According to rev-vdW-DF2, MoSe2Te2W (P-6m2) ((0001)-plane biaxial strain: +2.4%, cell clamped out of plane) (remark: doubtful) has an energy relative to the unstrained cell of 14.43 meV/atom. At the SCAN level, Co3Nb2Ru (P63/mmc) shows a density of states within about 0.4 eV of the Fermi level of 1.121 states/eV per atom, a spin polarisation near the Fermi level of -13.12 % and a largest spin moment on one atom of 1.489 μB.